DFT results

A (100)-oriented film of iridium oxide (IrO$_{2}$) (about 9 Å thick, with S for the outermost O) was studied in GGA-PBE, where its mean distance to the nearest neighbour equals 2.014 Å, its height between the outermost atoms equals 9.662 Å and its distance from a replaced site to the nearest atom of the rest of the film equals 2.177 Å.
A neutral native Li interstitial in rhombohedral ordered LiTa$_{0.5}$Nb$_{0.5}$O$_{3}$ (space group R3, No. 146) (40-atom cell) was studied in DFT-LDA, where its largest shift of a host atom equals 0.427 Å.